{"formula": "ordered Ca2N2Se0.5S0.5", "sg": "#5", "xc": "PET-MAD-S 1.6 (machine-learned potential)", "volume per atom [Å^3/atom]": 18.2}
{"formula": "ordered Ge0.375Si0.625", "sg": "#121", "xc": "HSE12", "volume per atom [Å^3/atom]": 20.9}
{"formula": "Y2Se3", "sg": "Fddd", "xc": "DFT-PBEsol", "volume per atom [Å^3/atom]": 27.9}
{"formula": "Sr2CuAl", "sg": "#160", "xc": "DFT-PBEsol", "volume per atom [Å^3/atom]": 32.9}